With RPBE, we obtain for intergranular diffusion of rhenium along the Σ5(310)[001] symmetrical tilt boundary of bcc molybdenum (remark: the same calculation in r2SCAN missed its lab check) a migration energy of the Re interstitial or interstitialcy along [001] of 0.68 eV and a migration energy of the Re interstitial or interstitialcy along [1-30] of 0.77 eV.